DFT results

At the a collision-limit estimate on PBE0-D3(BJ) level, the gas-phase reaction ReCp(CO)2(PEt3) → ReCp(CO)2 + PEt3 (remark: not checked against measurements) shows a log10(k∞,max/s⁻¹) at 200 °C of -14.0, a log10(k∞,max/s⁻¹) at 300 °C of -8.0 and a log10(k∞,max/s⁻¹) at 400 °C of -3.8.
According to LC-ωPBE-D3(BJ)/SMD//B3LYP-D4 with no outer waters, the aqueous conversion of [Ti(C6H5O7)(OH)(H2O)2] (distorted octahedral, singlet, ligand bound by 1 alcohol O and 2 carboxyl O, protonated at carboxyl O) to [Ti(C6H6O7)(OH)2(H2O)2] (octahedral, singlet, ligand bound by 1 alcohol O and 1 carboxyl O, protonated at carboxyl O ×2) (balanced by liquid water; ligand, in any protonation state: citrate) (remark: not checked against measurements) has a Gibbs energy change under standard-state conditions at 25 °C of 19.3 kJ mol⁻¹.
At the HSE06 on r2SCAN geometries level, an O atom (bonded to 1 In and 2 Ga at 1.83 to 2.12 Å) in amorphous 2:1:1 indium-gallium-zinc oxide (quenched, defect-free, sample ID 2) (remark: such values missed their lab check; a learned potential made the glass) shows an electric quadrupole coupling constant C_Q of the O-17 nucleus of 4.01 MHz.
At the DFT (LDA) level, antimony-doped HfO2 in the polar Pca2_1 phase, Sb on 18.8% of cation sites with compensating V_O on 4.69% of O sites (σ = 0, Hf26Sb6O61 SQS (one configuration), monodomain, direction 1 = longest axis, direction 3 = +P defined from the fluorite structure) (remark: not checked against measurements) shows an elastic stiffness coefficient c11 (Voigt notation) of 315 GPa, an elastic stiffness coefficient c22 (Voigt notation) of 316 GPa, an elastic stiffness coefficient c33 (Voigt notation) of 323 GPa, an elastic stiffness coefficient c23 (Voigt notation) of 117 GPa, an elastic stiffness coefficient c13 (Voigt notation) of 100 GPa and an elastic stiffness coefficient c12 (Voigt notation) of 123 GPa.